Crystal, Case, Theory, Remark, Result
beta-Si3N4, "Al_Si–H_i pair, total magnetic moment 0 μB for q = 0 and 1 μB for q = -1, metastable configuration at q = -1", HSE06 + one-dimensional multiphonon theory, "one charge is never the lowest (negative U); from an extrapolated curve; such values missed their lab check badly, and real capture can be far faster", direct multiphonon capture cross-section at 300 K (electron capture at charge 0) 3.3e-19 cm²; direct multiphonon capture cross-section at 150 K (electron capture at charge 0) 2.1e-21 cm²; direct multiphonon capture cross-section at 450 K (electron capture at charge 0) 4.6e-18 cm²; direct multiphonon capture coefficient at 300 K (electron capture at charge 0) 4.6e-12 cm³/s; activation energy of the capture cross-section near 300 K (electron capture at charge 0) 0.19 eV
ferroelectric orthorhombic HfO2, "W_Hf, total magnetic moment 3 μB for q = -1 and 2 μB for q = -2", r²SCAN + one-dimensional multiphonon theory with HSE06 coupling, "one charge is never the lowest (negative U); from an extrapolated curve; such values missed their lab check badly, and real capture can be far faster", direct multiphonon capture cross-section at 300 K (electron capture at charge -1) 2.1e-17 cm²